Simulation summary

Ba3Hf2O7 (space group I4/mmm, tetragonal)
functional: DFT (r2SCAN)
remark: with a line 76% as strong at 131 cm⁻¹
frequency of the most intense Raman mode in the 120–400 cm⁻¹ range: 202 cm-1

baddeleyite-type TaON
functional: r2SCAN+rVV10
remark: with a line 82% as strong at 146 cm⁻¹
frequency of the most intense Raman mode in the 120–400 cm⁻¹ range: 131 cm-1